Simulation summary

Ta(NH2)I2 adsorbed on N-terminated ε-TaN(10-11)
functional: rev-vdW-DF2
remark: some starts fell apart, so it may be short-lived
internal N-H bond length of the adsorbate: 1.03 Å

Hf(NH)Cl4 adsorbed on HfN(100) exposing both Hf and N atoms
functional: rev-vdW-DF2
remark: the program warned about an electronic state
internal N-H bond length of the adsorbate: 1.02 Å

Ti(HI)(NH) adsorbed on TiN(100) exposing both N and Ti atoms
functional: rev-vdW-DF2
internal N-H bond length of the adsorbate: 1.02 Å